DFT results

r²SCAN predicts that tetragonal Hf2TiNi [P4/mmm, no. 123] has an electronic DOS in a window of about ±0.2 eV centered on the Fermi energy of 1.074 states/eV per atom and a mean Fermi speed of 2.699 10⁵ m/s.
HSE gives Y3AgZn2 [P4/mmm] an electronic DOS in a window of about ±0.2 eV centered on the Fermi energy of 0.638 states/eV per atom.
rVV10 predicts that a (110) film of W5As4 (about 14 Å thick, with Bi for the outermost As) has an electronic DOS in a window of about ±0.2 eV centered on the Fermi energy of 0.572 states/eV per atom.
HSE06+D3(BJ) predicts that a 2D sheet of monoclinic TaSn2S4Se2 [Cm, no. 8] (1L nanosheet) has an electronic DOS in a window of about ±0.2 eV centered on the Fermi energy of 0.157 states/eV per atom.
HSE predicts that a slab model of the (001) surface of HfZr2Rh3 (approximately 15 Å thick, indexed in the unit cell of the ordered structure) has an electronic DOS in a window of about ±0.2 eV centered on the Fermi energy of 0.356 states/eV per atom.
GGA-PBEsol predicts that the trigonal CoPd (10-10) surface [P-3m1, no. 164] (thickness t = 4.6 Å) has an electronic DOS in a window of about ±0.2 eV centered on the Fermi energy of 1.346 states/eV per atom, a degree of spin polarisation around EF of -42.13 % and a maximum spin magnetic moment on a single atom of 1.909 μ_B.
BLYP gives the cubic WPt12 (001) surface [Im-3, no. 204] (thickness t = 3.7 Å) an electronic DOS in a window of about ±0.2 eV centered on the Fermi energy of 1.702 states/eV per atom.
GGA-PBEsol gives α-Fe2O3 [R-3c, no. 167] an electronic DOS in a window of about ±0.2 eV centered on the Fermi energy of 0.777 states/eV per atom and a degree of spin polarisation around EF of -99.09 %.
GGA-PBEsol gives the hexagonal Zr6PdSe2 (10-10) surface [P-62m, no. 189] (thickness t = 12.9 Å) an electronic DOS in a window of about ±0.2 eV centered on the Fermi energy of 1.006 states/eV per atom.
r2SCAN+SOC gives the rhombohedral Nb3WC4 (11-20) surface [R-3m, no. 166] (thickness t = 7.8 Å) an electronic DOS in a window of about ±0.2 eV centered on the Fermi energy of 0.475 states/eV per atom.
GGA-PBEsol gives a slab model of the (10-10) surface of MgRh2 (about 13 Å thick, with indium in place of the outermost magnesium) an electronic DOS in a window of about ±0.2 eV centered on the Fermi energy of 0.859 states/eV per atom.
rMS-RPBEl gives the cubic Ti3Sb (111) surface [Pm-3m, no. 221] (thickness t = 7.1 Å) an electronic DOS in a window of about ±0.2 eV centered on the Fermi energy of 1.316 states/eV per atom.
r²SCAN predicts that cubic ScRhCoIn [F-43m, no. 216] has an electronic DOS in a window of about ±0.2 eV centered on the Fermi energy of 0.265 states/eV per atom and a mean Fermi speed of 3.671 10⁵ m/s.
LDA gives the cubic RhPtGe (110) surface [F-43m, no. 216] (thickness t = 8.1 Å) an electronic DOS in a window of about ±0.2 eV centered on the Fermi energy of 0.513 states/eV per atom.
r²SCAN predicts that a slab model of the (100) surface of ordered Ba0.5Sr0.5Au2 (~7 Å thick ({11-20} of the parent hexagonal lattice), outermost Au replaced by Cu) has an electronic DOS in a window of about ±0.2 eV centered on the Fermi energy of 0.373 states/eV per atom.
OFR2 gives the orthorhombic Mg5Pt6Al (001) surface [Immm, no. 71] (thickness t = 18.7 Å) an electronic DOS in a window of about ±0.2 eV centered on the Fermi energy of 0.332 states/eV per atom.